Calculated properties

compound & functional & remark & reaction energy for dissociation at 0 K [eV] \\
\hline
removal of one neutral chlorine atom from GaH$_{2}$Cl⁺ in vacuum to leave GaH$_{2}$⁺ & ωB97M-V//ωB97X-D3(BJ) & not checked against measurements & 0.84 \\
loss of Cl⁻ from the loosely bound InCl$_{3}$(OH$_{2}$)⁻ complex to give InCl$_{2}$(OH$_{2}$) in the gas phase & ωB97M-V//ωB97X-D3(BJ) & not checked against measurements & 2.28 \\
the gas-phase dissociation Ti(SiH3)(OMe)3⁺ (rearranged) → Ti(SiH3)(OMe)2 + OCH3⁺ (rearranged) & ωB97M-V//ωB97X-D3(BJ) & not checked against measurements & 5.22 \\
CCl⁻ formation by gas-phase elimination of atomic Br from CClBr⁻ & ωB97M-V//ωB97X-D3(BJ) & not checked against measurements & 3.11 \\